Computed values

r2SCAN run on ordered Cd0.5Zn0.5Se0.875Te0.125 (P3m1), neutral Se vacancy defect (site 5 of 7), 48-atom supercell, elemental reference states finished: formation enthalpy = 3.53 eV
MS-PBEl run on HfTaNbC3 (P4mm) finished: DOS near EF (about ±0.4 eV) = 0.293 states/eV per atom
LDA run on Cu2Ti(010) (Cmcm), 11.3 Å thick (remark: doubtful: it includes the strain energy of another functional's geometry) finished: surface energy γ = 1.97 J m⁻²
BEEF-vdW run on HfMgSc(100) (P4/nmm), 7.9 Å thick finished: work function = 3.44 eV
r²SCAN+D3(BJ)-ATM run on PSYZn, As replacing S in a sheet, 1 out of 8 (remark: doubtful) finished: ionization potential = 6.16 eV
SCAN run on TiSiC2 (Pmc21), (010) surface, 11.9 Å film finished: ionization potential = 3.74 eV
PBEsol run on CoCuSn4 (P4/mmm), Ni substituting for Cu, 1 in 4 finished: DOS near EF (about ±0.4 eV) = 0.454 states/eV per atom
PBEsol run on ordered Cd0.2Hg0.2Zn0.6Te (Cm), neutral native Hg interstitial, 30-atom supercell, elemental reference states finished: formation enthalpy = 1.51 eV
r2SCAN run on ordered Sr2NBr0.5I0.5 (R-3m), neutral Sr vacancy defect (site 2 of 2), supercell of 32 atoms finished: average nearest-neighbor outward relaxation at the defect site = 0.237 Å, maximum change in position of a host atom = 0.238 Å
PET-OMat-S (machine-learned potential) run on ordered Ga0.4Al0.6P0.6Sb0.4 (Imm2) finished: volume per atom = 24.2 Å3/atom
rMS-RPBEl run on A15 AuTa3, Lu replacing Au, 1 out of 8 (remark: doubtful: it includes the strain energy of another functional's geometry) finished: energy of substitution = 1.75 eV
PBEsol+DMFT run on PdTa4(001) (Fmmm), 11.1 Å thick finished: largest long-lived d-shell local moment in the paramagnetic state = 0.000 μ_B, instantaneous d-shell moment (maximum over sites) = 0.794 μ_B, QP mass enhancement = 1.003
HSE06 run on ordered ZnGe0.5Si0.5N2 (I-4), Sn replacing Ge, 1 out of 4 finished: calculated largest energy gap near the Fermi level = 3.628 eV, calculated occupied-unoccupied gap = 3.628 eV
r²SCAN+rVV10 run on Pb3SSe2 (C2/c), (010) surface, 6.4 Å film finished: work function = 4.34 eV
BEEF-vdW run on ordered In0.5Al0.5P0.125As0.875 (R3m), neutral Al vacancy defect (site 3 of 4), supercell of 48 atoms (remark: doubtful: the moment doesn't fit the electron count, so bands are partly filled on this k-mesh) finished: total spin moment per cell = 0.624 μ_B, maximum local spin moment = 0.053 μ_B
SevenNet-l3i5 (machine-learned potential) run on Au2Ag7InSn2 (P3m1), neutral Au vacancy (next to 6 Ag and 6 Au), 48-atom cell, from the pure elements finished: formation enthalpy = 0.50 eV
HSE12s run on RuV2(10-10) (P-3m1), 10.7 Å thick (remark: doubtful: it includes the strain energy of another functional's geometry) finished: surface energy γ = 2.92 J m⁻²
HSE06 run on AgGa3Ge4Sr2 (P-4m2), neutral Ag-on-Ga antisite defect (5-fold site), 30-atom supercell, elemental reference states (remark: doubtful: it includes the strain energy of another functional's geometry) finished: formation enthalpy = 0.02 eV
BEEF-vdW run on ordered In0.4Al0.6As (Cm), neutral In-on-Al antisite defect (site 3 of 3), 30-atom supercell, elemental reference states (remark: doubtful: it includes the strain energy of another functional's geometry) finished: formation enthalpy = 0.78 eV
r²SCAN+rVV10 run on YLuO3 (Cm) finished: calculated largest energy gap near the Fermi level = 4.560 eV, calculated occupied-unoccupied gap = 4.560 eV
MS-B86bl run on AlCu3La2Pd3 (P1) (remark: doubtful: it includes the strain energy of another functional's geometry) finished: E_form = -0.51 eV/atom
HSE06 run on ordered Ta0.75Nb0.25W (Pmmm), neutral Nb-on-Ta antisite defect (site 1 of 2), supercell of 32 atoms finished: DOS near EF (about ±0.4 eV) = 0.651 states/eV per atom
PBEsol run on GeRhTe3, neutral Rh vacancy defect in a sheet, supercell of 30 atoms (remark: doubtful: a missing or small moment may come from starting with too little spin, or none) finished: work function = 4.94 eV
SG4 run on CoPd2Se4 (C2/m) finished: calculated bandgap energy = 0.00 eV
PBEsol run on AgCuHf2K2S6 (Amm2) (remark: doubtful: the cell and its end members may not have kept one structure) finished: mixing energy relative to KCuHfS3 and KAgHfS3 in the Cmcm structure = 1.898 meV/atom
HLE17 run on AlCuMg2, (0001)-oriented film, ca. 13 Å thick, in the ordered crystal's own setting finished: work function = 3.27 eV
r2SCAN run on ordered ScSe0.8S0.2 (I4/m), Te replacing Se, 1 out of 12 finished: lattice parameter a = 8.634 Å, cell parameter along the c axis = 5.433 Å, average of the 6 shortest interatomic distances from the doping site = 2.890 Å, relative change in mean atomic volume = 1.708 %
HSE06 run on PdNiAu2Sn6 (P21/c), (010) surface, 12.8 Å film finished: calculated bandgap energy = 0.00 eV
rVV10 run on Se10Sn2TiZr2 (C2/m), neutral Ti-on-Zr antisite defect, supercell of 30 atoms finished: DOS near EF (about ±0.4 eV) = 0.230 states/eV per atom
HSE06 run on AlIrMo5Ru (Pmm2), neutral Ir vacancy defect, 32-atom supercell, elemental reference states (remark: doubtful: it includes the strain energy of another functional's geometry) finished: formation enthalpy = 4.57 eV
r2SCAN run on GaPd2SbTi2 (I-42d), Nb replacing Ti, doped with 12.5% niobium finished: calculated largest energy gap near the Fermi level = 0.658 eV, calculated occupied-unoccupied gap = 0.000 eV
r2SCAN run on In3Mg2MnS8 (R-3m), neutral native S interstitial, supercell of 28 atoms finished: maximum change in position of a host atom = 0.953 Å